HSE06 hybrid DFT run on cubic Sc2O3 [#206], Y_Sc, at the 24d position, 6 × O at ⟨d⟩ = 2.12 Å (remark: a further charge may be stable) finished: only stable charge state q = 0.00 e
HSE06 hybrid DFT run on Te-I, Ar_i (remark: a lower state may be missing; this method missed its lab check) finished: only stable charge state q = 0.00 e
HSE06 hybrid DFT run on bixbyite In2O3 [Ia-3], Gd on In's site, on the 24d site with 6 O neighbours at a mean 2.19 Å (remark: a further charge may be stable) finished: only stable charge state q = 0.00 e
r²SCAN with HSE06 band edges run on zinc-blende BP [#216], Bi_P finished: only stable charge state q = 0.00 e
r²SCAN with HSE06 band edges run on ordered Ga0.75Al0.25P [#215], In_Ga, alloy with ordered site occupancies finished: only stable charge state q = 0.00 e